{"compound": "N3Ti4", "space_group": "Cmmm, orthorhombic", "method": "r²SCAN", "Δa/a0 in percent at a ΔV/V0 of 1%": 0.38, "per cent change in b-axis length for a unit-cell volume change of 1 per cent": 0.29, "percentage change in lattice constant c for a volume change of 1%": 0.34}